Computed values

compound  symmetry  system  functional  remark  result
amorphous InGaZnO4  -  O atom (neighbours Ga at 1.85 Å (which has 3 O), In at 2.07 Å (6 O), In at 2.08 Å (5 O); 2.69 Å from the defect) at an O vacancy holding one H (charge +1; as H on metal; the missing O was bonded to 2 Ga and 1 Zn; nearest metals Ga at 1.8 Å, Zn at 2.0 Å, Ga at 2.8 Å, In at 2.9 Å and In at 3.4 Å)  LAK ΔSCF on r2SCAN geometries  not checked against measurements; a learned potential made the glass; includes a lasting rearrangement of the glass; without the cell's charged background, about 0.2 eV higher per unit of positive charge  O 1s core-level shift (CLS) from the mean O binding energy in the pristine film 0.19 eV
amorphous HfO2 on amorphous SiO2 (model 2)  -  O atom (bonded to 4 Hf at 2.02 to 2.50 Å; 4.2 Å into the amorphous HfO2 from the interface) in a stack  r2SCAN ΔSCF on HSE06 geometries  atoms' shifts narrowly missed their lab check; one small model of the interface  oxygen 1s binding energy minus its average over the interior of the amorphous HfO2 layer 0.39 eV
In-Ga-Zn oxide (amorphous, 1:1:2 metal atomic ratio)  -  O atom (neighbours Ga at 1.86 Å (which has 4 O), Zn at 2.09 Å (3 O), In at 2.12 Å (6 O), Zn at 2.13 Å (4 O); 3.5 Å from the defect) at an O vacancy (charge 0; the missing O was bonded to 3 In and 1 Zn; nearest metals In at 1.8 Å, Zn at 1.8 Å, In at 2.2 Å, In at 2.9 Å and Zn at 3.7 Å)  r2SCAN ΔSCF  not checked against measurements; a learned potential made the glass  O 1s core-level shift (CLS) from the mean O binding energy in the pristine film 0.09 eV
SiO2 on Si(110) (model 2)  -  O atom (bonded to 2 Si at 1.59 to 1.60 Å with an angle of 144°; 3.7 Å into the amorphous SiO2 from the interface) in a stack  PBEsol ΔSCF on HSE06 geometries  atoms' shifts narrowly missed their lab check; one small model of the interface  oxygen 1s binding energy minus its average over the interior of the amorphous SiO2 layer -0.16 eV; initial-state (IS) term of the O 1s core-level shift (CLS) with the mean line inside the amorphous SiO2 taken as zero -0.27 eV; ΔBE(O 1s) from final-state screening (vs. a-SiO2 interior average) 0.11 eV
HfO2/SiO2 on Si(110)  -  O atom (bonded to 1 Si at 1.60 Å and 1 Hf at 1.94 Å with an angle of 142°; 3.3 Å from the defect's centre; 1.3 Å into the amorphous SiO2 from the SiO2/HfO2 interface nearest the channel's lower face) at interstitial H (charge -1; 2.3 Å into the amorphous SiO2 from the SiO2/HfO2 interface nearest the channel's lower face) in a stack  HSE06 ΔSCF  atoms' shifts narrowly missed their lab check; one small model of the interface; a bond of the stack has broken  XPS binding-energy shift of O 1s from the same atom's defect-free value -0.16 eV
In-Ga-Zn oxide (amorphous, 5:1:6 metal atomic ratio)  -  O atom (of a hydroxyl; neighbours In at 2.15 Å (which has 5 O), In at 2.20 Å (6 O), Zn at 2.27 Å (5 O); H at 0.973 Å; 0.97 Å from the defect) at interstitial H (charge +1; as a hydroxyl; nearest metals Zn at 2.3 Å, In at 2.4 Å, In at 2.5 Å, Zn at 2.6 Å and In at 3.0 Å)  r2SCAN ΔSCF  a learned potential made the glass; without the cell's charged background, about 0.2 eV higher per unit of positive charge  O 1s core-level shift (CLS) from the mean O binding energy in the pristine film 1.71 eV
bare cubic TaN(100), distorted  -  O atom (in OH; bonded to H, and to Ta of the surface) of reacted acetylacetone (enol) (split into C5H7O (on Ta) and OH (on Ta)), coverage 0.65 per nm²  r2SCAN ΔSCF on r2SCAN+rVV10 geometries  not checked against measurements; the thin slab distorts; the surface is metastable, as it has a lower form; the slab is probably too thin, so it may be 0.4 eV off; other products may be lower  core-level O 1s binding-energy shift (relative to O bonded to H and C in gaseous Hacac, after adding the adsorbate-free surface's work function) -4.21 eV; initial-state part of the O 1s shift (relative to O bonded to H and C in gaseous Hacac, after adding the adsorbate-free surface's work function) -1.46 eV; final-state (screening) part of the O 1s shift (relative to O bonded to H and C in gaseous Hacac, after adding the adsorbate-free surface's work function) -2.75 eV
MIM structure with a monoclinic HfO2(010) dielectric, TiN(001) electrodes and 3.7 × 10¹⁴ cm⁻² of excess O  -  O atom (bonded to 4 Hf at 2.12 to 2.33 Å; 2.5 Å from the defect's centre; 4.3 Å into the monoclinic HfO2(010) from the electrode's outer plane) at an O vacancy (2.0 Å into the monoclinic HfO2(010) from the electrode's outer plane) in a stack  r2SCAN ΔSCF  atoms' shifts narrowly missed their lab check; one small model of the interface; a lower structure may be missing; the shift's zero is unsure by a few tenths of an eV  oxygen 1s core-electron binding energy relative to its average between 3 and 5.5 Å from the metal in defect-free monoclinic HfO2(010) 0.19 eV
quartz (SiO2)  #154  Mg_Si-V_O complex, charge 0, atom: O with 1 Si at 1.55 Å and 1 Mg at 1.82 Å, 1.8 Å from the defect  PBEsol ΔSCF on r2SCAN geometries  such values missed their lab check; an unsure alignment  O 1s XPS chemical shift relative to the defect-free host -2.47 eV
clean (110) surface of NiAl  -  O atom (bonded to C) of intact adsorbed CO, at a coverage of 1.08/nm²  RPBE ΔSCF on r2SCAN+rVV10 geometries  not checked against measurements  ΔBE(O 1s) vs. O bonded to C in CO(g) (adsorbate-free surface work function Φ added) -5.59 eV
Mo(110)-(2×1) with 0.5 ML of O in threefold hollow sites  -  O atom (bonded to S) of intact adsorbed MeSO3H, at a coverage of 0.89/nm²  RPBE ΔSCF on r2SCAN+rVV10 geometries  not checked against measurements; at best metastable, as a reacted form is lower  core-level O 1s binding-energy shift (relative to O bonded to S in gaseous MeSO3H, after adding the adsorbate-free surface's work function) -1.16 eV
amorphous In2O3  -  O atom (of a hydroxyl; neighbours In at 2.31 Å (which has 6 O), In at 2.32 Å (6 O), In at 2.49 Å (6 O); H at 0.970 Å; 0.97 Å from the defect) at interstitial H (charge -1; as a hydroxyl; nearest metals In at 2.6 Å, In at 2.7 Å, In at 2.7 Å, In at 2.8 Å and In at 2.9 Å)  r2SCAN ΔSCF  a learned potential made the glass; it may ionize in a larger cell; metals trap two of the electrons, and in HSE06 such forms are almost never as stable as charge +1; without the cell's charged background, about 0.2 eV higher per unit of positive charge  O 1s core-level shift (CLS) from the mean O binding energy in the pristine film 1.34 eV